DFT results

When ordered Si0.5Ge0.3Sn0.2 (space group R3m) (external pressure of 0.5 GPa) is calculated with LDA, the density of states within about 0.2 eV of the Fermi level is 0.145 states/eV per atom.
We ran GGA-PBEsol on TaNbP2 (space group Imm2) (+1% uniaxial strain along [100], other dimensions held) and found that its energy relative to the unstrained cell is 1.626 meV/atom and its uniaxial stress, positive in tension is 3.294 GPa.
We ran PBE+rVV10L on zirconium(III) nitride (space group P63/mmc) (remark: doubtful) and found that its mean Fermi velocity is 4.624 10⁵ m/s.
When GaInAsP (space group Pmm2) is calculated with MACE-MPA-0 (machine-learned potential) (remark: without LO-TO splitting), the highest zone-center phonon frequency is 309 cm⁻¹.